DFT results

Crystal  Symmetry  Case  Theory  Theoretical smallest direct gap [eV]
orthorhombic Bi2WO6  Aea2  -  r²SCAN  2.522
orthorhombic Si4Ge3Sn  Pmm2  +1.5% biaxial strain in the (010) plane  GW (G0W0@PBE)  0.831
trigonal LaYSiN2O2  P3m1  -  DD-r²SCANH  2.797
cubic YNiSb  F-43m  -0.8% biaxial strain in the (001) plane  HSE  1.524